{"formula": "AuPd2Sn2Sb", "sg": "R-3m", "xc": "PET-OMAD-S (machine-learned potential)", "atomic volume [A^3/atom]": 21.3}
{"formula": "half-Heusler TiPtGe", "case": "-1% uniaxial strain along [111]", "xc": "r2SCAN", "calculated band-gap energy [eV]": 1.04}
{"formula": "W-Ni-Al compound WNi2Al", "sg": "#123", "xc": "r2SCAN-L", "remark": "doubtful: it includes the strain energy of another functional's geometry", "formation enthalpy [eV atom⁻¹]": -0.27}
{"formula": "V4CN3", "sg": "#10", "xc": "LDA", "remark": "doubtful: it includes the strain energy of another functional's geometry", "formation enthalpy [eV atom⁻¹]": -1.21}
{"formula": "yttrium lutetium tungsten oxide (YLu5WO12)", "sg": "#1", "xc": "HSE06", "calculated minimum direct energy gap [eV]": 4.454}
{"formula": "Au-In-Sn compound AuInSn", "sg": "#216", "xc": "r2SCAN", "bulk elastic modulus [GPa]": 73}
{"formula": "BaMg2SbBi", "sg": "P3m1", "xc": "LDA", "hole effective mass (harmonic mean over directions) [m_0]": 0.185, "isotropic shear modulus μ (Hill approximation) [GPa]": 25.79, "Young's modulus E in the Hill approximation [GPa]": 63.85, "elastic stiffness c11 [GPa]": 75.92, "elastic stiffness c12 [GPa]": 23.73}
{"formula": "KTlGeCl5Br", "sg": "#44", "xc": "PBEsol", "remark": "without LO-TO splitting", "highest Γ-point phonon frequency [cm⁻¹]": 303}
{"formula": "CdNiC2O6", "sg": "R-3", "xc": "HSE06", "atomic volume [A^3/atom]": 10.3}
{"formula": "TaV2C2", "sg": "Immm", "xc": "PBEsol", "frequency of the lowest Γ-point optical mode (negative values denote imaginary frequencies) [cm⁻¹]": 152.4}
{"formula": "V-Ir compound VIr", "sg": "#123", "case": "on the lattice of VNi", "xc": "rMS-RPBEl", "calculated band-gap energy [eV]": 0.00}
{"formula": "La6As3P", "sg": "#8", "case": "+1% uniaxial strain along [100]", "xc": "r2SCAN", "maximum first-shell P–neighbour separation r_max [angstrom]": 3.052}
{"formula": "Nb-Pt compound Nb7Pt", "sg": "#139", "xc": "MACE-MPA-0 (machine-learned potential)", "bulk elastic modulus [GPa]": 216}
{"formula": "Ta-Rh compound TaRh3", "sg": "#194", "xc": "r2SCAN", "remark": "without LO-TO splitting", "highest Γ-point phonon frequency [cm⁻¹]": 250}
{"formula": "In2AlGaP3As", "sg": "#8", "case": "-0.5% biaxial strain in the (010) plane", "xc": "PBEsol", "elastic strain energy [meV atom⁻¹]": 0.526, "mean in-plane stress (negative in compression) [GPa]": -0.725}
{"formula": "beryllium cadmium selenide (BeCd3Se4)", "sg": "#121", "xc": "r2SCAN", "atomic volume [A^3/atom]": 25.4}
{"formula": "Pd5Hg", "sg": "Cmmm", "case": "on the lattice of Pd5Zn", "xc": "r2SCAN", "calculated band-gap energy [eV]": 0.00}
{"formula": "Cd2HgZnSe3S", "sg": "#25", "case": "+2.4% biaxial strain in the (001) plane", "xc": "HSE06", "maximum first-shell Hg–neighbour separation r_max [angstrom]": 2.684, "strain along the (001) plane normal [%]": -3.262}
{"formula": "calcium nickel boride (CaNi3B)", "sg": "#99", "case": "on the lattice of CaPt3B", "xc": "HSE06", "remark": "doubtful: a control may not isolate what it is meant to, or may not be quite as described", "average DOS within approximately ±0.2 eV of the Fermi level [states/eV per atom]": 0.376}
{"formula": "tungsten gallium carbide (W2GaC)", "sg": "#194", "xc": "MS-PBEl", "atomic volume [A^3/atom]": 13.2}
{"formula": "magnesium beryllium tin phosphide (MgBeSn2P4)", "sg": "#82", "xc": "r2SCAN", "atomic volume [A^3/atom]": 22.3}
{"formula": "Ti-Ga-Sn compound Ti4GaSn", "sg": "#187", "xc": "PET-OMAD-S (machine-learned potential)", "bulk elastic modulus [GPa]": 123}
{"formula": "Ba-Ca-Zn-Pb compound BaCaZn2Pb2", "sg": "#164", "xc": "HSE06", "frequency of the lowest Γ-point optical mode (negative values denote imaginary frequencies) [cm⁻¹]": 33.77}
{"formula": "rock-salt InAs", "sg": "#225", "xc": "LDA", "average DOS within approximately ±0.2 eV of the Fermi level [states/eV per atom]": 0.579, "⟨vF⟩ [10⁵ m/s]": 8.597}
{"formula": "NbRuNiAl", "sg": "F-43m", "xc": "r2SCAN", "atomic volume [A^3/atom]": 14.0}
{"formula": "H2AlBr5", "sg": "#1", "xc": "HSEsol", "calculated band-gap energy [eV]": 5.50}
{"formula": "yttrium silver sulfide (YAgS2)", "sg": "#164", "case": "on the lattice of YAgSe2", "xc": "EV93", "calculated minimum direct energy gap [eV]": 2.385}
{"formula": "CsYS2O8", "sg": "#164", "xc": "LDA", "remark": "doubtful", "hole effective mass (harmonic mean over directions) [m_0]": 3.510}
{"formula": "ScNaF4", "sg": "P4/mmm", "observed": "ScNaF4 (hexagonal): refractive index 1.431 (at 589 nm, in the basal plane)", "xc": "HSE06+BSE", "electron–hole binding energy of the lowest direct excitonic state [eV]": 2.465, "excitation energy of the lowest-lying bright excitonic state [eV]": 6.078, "refractive index at 589 nm including excitonic effects": 1.586}
{"formula": "MgCd3SeS3", "sg": "#160", "xc": "r2SCAN", "formation enthalpy [eV atom⁻¹]": -1.01}
{"formula": "sodium chloride (NaCl2)", "sg": "#139", "xc": "PBEsol", "frequency of the lowest Γ-point optical mode (negative values denote imaginary frequencies) [cm⁻¹]": 34.36, "direction-averaged optical dielectric constant": 2.942, "directionally averaged long-wavelength refractive index": 1.715, "signed birefringence (nε − nω)": 0.572}
{"formula": "CrNb2CN2", "sg": "#71", "xc": "PBEsol+SOC", "average DOS within approximately ±0.4 eV of the Fermi level [states/eV per atom]": 0.478, "maximum site-projected spin moment [Bohr magnetons]": 2.234, "maximum on-site orbital magnetic moment (absolute value) [Bohr magnetons]": 0.016}